DFT results

According to PBEsol, RuRh3 (Pm-3m, cubic) has a D(E) averaged from about 0.4 eV below to about 0.4 eV above EF of 1.231 states/eV per atom, a GH of 190.0 GPa, a modulus of elasticity (Hill average) of 473.2 GPa, a highest Γ-point phonon frequency of the simulation cell of 223.9 cm⁻¹, a ΔH_mix from the Fm-3m end members Rh and Ru of 6.213 meV per atom and an isotropic Poisson ratio (VRH) of 0.245.
According to AM05, MgZnO2 (P4/mmm) has a direction-averaged hole mass mh (harmonic mean) of 0.738 m0.